Crystal & Symmetry & System & Functional & Chlorine adsorption energy E$_{ads}$ at the HSE06-D4 level [eV] \\
\hline
Mg2Ga & P-62c & (10-10) surface & the study of adsorption in HSE06+D4 (starting from r2SCAN's structures) & -2.309 \\
intermetallic ZrMo$_2$Al$_4$(110) surface & I4/mmm & - & the study of adsorption in HSE06+D4 (starting from r2SCAN's structures) & -2.157 \\